DFT results

Calculations on SiCl₄ on Ge(100)(2×1) with a single SH and a single H on each dimer, the SH groups aligned on one side of the row (adsorbed without dissociation, 0.78/nm²) with HSE06-D3//r2SCAN+rVV10 (remark: not checked against measurements) yield an Ead (negative values indicate attraction to the surface) of -0.43 eV. Calculations on a free-standing (101) film of 4 cation layers cut from anatase (I41/amd) TiO2 (2×1 cell, with 4 HF taken up on each face per 39 Å² cell) with r2SCAN+rVV10 (remark: not checked against measurements; some molecules are loosely bound and turn easily; sensitive to the arrangement of H; the k-mesh can miss a band edge) yield an electron affinity Eea of the termination with the higher vacuum energy, using the bulk conduction band edge of 6.26 eV and an Eea relative to the bulk conduction-band edge (face with the lower vacuum energy) of 5.79 eV. With ωB97X-D3(BJ), we obtain for gaseous SbO (name: antimony monoxide) a zero-point energy correction of 0.057 eV and a harmonic vibrational frequency of 916 cm^-1. Calculations on a zinc substitutional on aluminum in B3 aluminum phosphide (μi = μi(pure element) for every species) with r2SCAN with HSE06 band edges (remark: not checked against measurements) yield a ΔHf (EF = E_VBM + Eg/2) of 1.29 eV and a most stable charge state with the Fermi level at midgap of -1 e.